| Compound | Theory | Result |
|---|---|---|
| PtSe2/WSe2 bilayer | r²SCAN+rVV10 with HSE06 band edges | electron barrier from WSe2 into PtSe2 -0.528 eV |
| HfS2/MoTeSe bilayer | r²SCAN+rVV10 with HSE06 band edges | electron barrier from MoTeSe into HfS2 -0.644 eV |
| LaOCl/MoSi2N4 bilayer | r²SCAN+rVV10 with HSE06 band edges | electron barrier from MoSi2N4 into LaOCl 1.39 eV |
| BN/WSTe bilayer | r²SCAN+rVV10 with HSE06 band edges | electron barrier from WSTe into BN 1.85 eV |